First-principles data

1. monoclinic Zn<sub>2</sub>Sn<sub>2</sub>AsP<sub>3</sub> (20-1) surface (C2), terminated by a half layer of As, with Sn beneath: r2SCAN unoccupied surface-state position below the conduction band edge 0.22 eV, average surface stress (f<sub>xx</sub> + f<sub>yy</sub>)/2 (positive in tension) 1.7 N/m
2. wolframite-type scandium orthotantalate (011) surface, O-terminated, with Sc beneath: r2SCAN unoccupied surface-state position below the conduction band edge 0.13 eV, average surface stress (f<sub>xx</sub> + f<sub>yy</sub>)/2 (positive in tension) 0.8 N/m
3. La2Cu2O5 (C2/c), (001) surface, ending in Cu over CuO2: r2SCAN unoccupied surface-state position below the conduction band edge 0.43 eV, average surface stress (f<sub>xx</sub> + f<sub>yy</sub>)/2 (positive in tension) 0.6 N/m
4. orthorhombic Ba<sub>4</sub>MgSi<sub>2</sub>N<sub>6</sub> (011) surface (Fddd), Ba-terminated, with Ba and N beneath: r2SCAN unoccupied surface-state position below the conduction band edge 0.83 eV, average surface stress (f<sub>xx</sub> + f<sub>yy</sub>)/2 (positive in tension) 1.4 N/m
5. orthorhombic Cu<sub>2</sub>NiO<sub>3</sub> (001) surface (Pmmn), Ni-terminated, with O and 2 Cu beneath: r2SCAN+U unoccupied surface-state position below the conduction band edge 0.27 eV, average surface stress (f<sub>xx</sub> + f<sub>yy</sub>)/2 (positive in tension) 1.1 N/m
6. monoclinic LiCaMgSiN<sub>3</sub> (11-2) surface (C2/m), Li-terminated, with MgSiN beneath: r2SCAN unoccupied surface-state position below the conduction band edge 1.33 eV, average surface stress (f<sub>xx</sub> + f<sub>yy</sub>)/2 (positive in tension) 1.4 N/m
7. SrLa2IrO6 (P21/c), (10-1) surface, ending in O over O and O: r2SCAN unoccupied surface-state position below the conduction band edge 0.20 eV, average surface stress (f<sub>xx</sub> + f<sub>yy</sub>)/2 (positive in tension) 1.7 N/m
8. monoclinic Mg<sub>6</sub>SeS<sub>5</sub> (131) surface (C2/m), Mg<sub>6</sub>SeS<sub>5</sub>-terminated, with Mg<sub>6</sub>SeS<sub>5</sub> beneath: r2SCAN unoccupied surface-state position below the conduction band edge 0.14 eV, average surface stress (f<sub>xx</sub> + f<sub>yy</sub>)/2 (positive in tension) 1.7 N/m
9. monoclinic C<sub>3</sub>H<sub>12</sub>Li<sub>2</sub>N<sub>6</sub>O<sub>7</sub>S (11-1) surface (C2/c), H<sub>3</sub>O-terminated, with Li beneath: r2SCAN+rVV10 unoccupied surface-state position below the conduction band edge 0.12 eV, average surface stress (f<sub>xx</sub> + f<sub>yy</sub>)/2 (positive in tension) -0.1 N/m
10. monoclinic Ba<sub>2</sub>BiTaO<sub>6</sub> (001) surface, terminated by a half layer of Bi, with O beneath: r2SCAN unoccupied surface-state position below the conduction band edge 0.56 eV, average surface stress (f<sub>xx</sub> + f<sub>yy</sub>)/2 (positive in tension) 0.9 N/m
11. orthorhombic Sr<sub>2</sub>Sn (001) surface (Pnma), Sr-terminated, with Sn beneath: r2SCAN unoccupied surface-state position below the conduction band edge 0.19 eV, average surface stress (f<sub>xx</sub> + f<sub>yy</sub>)/2 (positive in tension) -0.2 N/m
12. orthorhombic La<sub>3</sub>SiN<sub>4</sub>F (010) surface (Pnma), La-terminated, with N beneath: r2SCAN unoccupied surface-state position below the conduction band edge 0.71 eV, average surface stress (f<sub>xx</sub> + f<sub>yy</sub>)/2 (positive in tension) 2.2 N/m